Computed values

[DFT (r2SCAN)] Re diffusion along the (11-21)[1-100] symmetric tilt grain boundary in hcp Ru (remark: this method missed its lab check): excess energy of Re on a substitutional site over the most favorable Re configuration there = 0.00 eV, energy of the Re–vacancy pair on the Ru lattice sites above the Re ground-state configuration there = 1.85 eV
[DFT-PBEsol] volume diffusion of rhenium in molybdenum (remark: the same calculation in r2SCAN missed its lab check): excess energy of Re on a substitutional site over the most favorable Re configuration there = 0.00 eV, energy of the Re–vacancy pair on the Mo lattice sites above the Re ground-state configuration there = 2.83 eV